Calculated properties

Calculations on the reaction CH₃C(O)₂CHC(C)O* + O* → CH₃C(O)₂CC(C)O* + OH* on the Mo(110) surface with rev-vdW-DF2 yield a length of the breaking C-H bond in the transition state of 1.64 angstrom, a TS H···O distance (bond formation) of 1.14 angstrom, an absolute value of the transition-state imaginary frequency, frozen slab of 1020 1/cm, a net charge on the adsorbate at the saddle point (Bader partitioning) of -3.77 e and a change in forward activation energy on including zero-point energy of -0.16 eV.

Calculations on CH₄* → CH₃* + H* on Ru(0001) with rev-vdW-DF2 yield a length of the breaking C-H bond in the transition state of 1.56 angstrom, an absolute value of the transition-state imaginary frequency, frozen slab of 978 1/cm, a net charge on the adsorbate at the saddle point (Bader partitioning) of -0.15 e and a change in forward activation energy on including zero-point energy of -0.14 eV.

With rev-vdW-DF2, we obtain for CH₂CHO* → CH₂CO* + H* on Cu(111) a length of the breaking C-H bond in the transition state of 1.84 angstrom, an absolute value of the transition-state imaginary frequency, frozen slab of 590 1/cm, a net charge on the adsorbate at the saddle point (Bader partitioning) of -0.36 e and a change in forward activation energy on including zero-point energy of -0.21 eV.

Calculations on the reaction CH2NCH2* → CH2NCH* + H* on Ni-terminated δ-Ni2Si(100) (axes b < a < c) with rev-vdW-DF2 yield a length of the breaking C-H bond in the transition state of 1.91 angstrom, an absolute value of the transition-state imaginary frequency, frozen slab of 413 1/cm, a net charge on the adsorbate at the saddle point (Bader partitioning) of -0.47 e and a change in forward activation energy on including zero-point energy of -0.16 eV.

With rev-vdW-DF2, we obtain for the reaction C2H6* → C2H5* + H* on Co/Si-terminated CoSi2(110) a length of the breaking C-H bond in the transition state of 1.69 angstrom, an absolute value of the transition-state imaginary frequency, frozen slab of 811 1/cm, a net charge on the adsorbate at the saddle point (Bader partitioning) of -0.26 e and a change in forward activation energy on including zero-point energy of -0.11 eV.

Calculations on cyclo[C(CH)CHCHCHCH](ads) + O(ads) → cyclo[C(C)CHCHCHCH](ads) + OH(ads) on Ir(111) with rev-vdW-DF2 yield a length of the breaking C-H bond in the transition state of 1.40 angstrom, a TS H···O distance (bond formation) of 1.24 angstrom, an absolute value of the transition-state imaginary frequency, frozen slab of 1579 1/cm, a net charge on the adsorbate at the saddle point (Bader partitioning) of -0.94 e and a change in forward activation energy on including zero-point energy of -0.15 eV.

Calculations on the loss of one H atom from adsorbed CH₃O to the Co/Si-terminated CoSi(100) surface, leaving HCHO* and H* with rev-vdW-DF2 yield a length of the breaking C-H bond in the transition state of 1.65 angstrom, an absolute value of the transition-state imaginary frequency, frozen slab of 745 1/cm, a net charge on the adsorbate at the saddle point (Bader partitioning) of -0.96 e and a change in forward activation energy on including zero-point energy of -0.15 eV.

Calculations on Rh(CH₂CHCH₂)₃* → Rh(CH₂CHCH₂)₂(CH₂CHCH)* + H* on Rh(211) with rev-vdW-DF2 (remark: it probably has a faster way to split) yield a length of the breaking C-H bond in the transition state of 1.65 angstrom, an absolute value of the transition-state imaginary frequency, frozen slab of 794 1/cm, a net charge on the adsorbate at the saddle point (Bader partitioning) of -0.34 e and a change in forward activation energy on including zero-point energy of -0.13 eV.